Calculated properties

With r2SCAN+D3(BJ), we obtain for the neutral hafnium self-interstitial (Hfᵢ) in monoclinic La₂HfO₅ (C2/c) (48-atom supercell) (remark: doubtful: differences from other cells or methods may come from unequal k-meshes, smearings or other settings) a largest single-site spin moment (m_max) of 0.408 Bohr magnetons.

With PET-OMat-S (machine-learned potential), we obtain for HfZrTi2Fe4Ir4Ga4 (I-42m) a mean atomic volume of 14 A^3/atom.

With HSE, we obtain for the (100) face of orthorhombic MoCoP (Pnma) (11.5 Å slab) a computed band gap of 0.0 eV.

Calculations on a neutral technetium-on-lithium antisite (Tc_Li) in cubic LiTcF₆ (Fm-3m) (32-atom cell, chemical potentials of the pure elements) with OFR2 (remark: doubtful: it includes the strain energy of another functional's geometry) yield an E_form of 4.0 eV.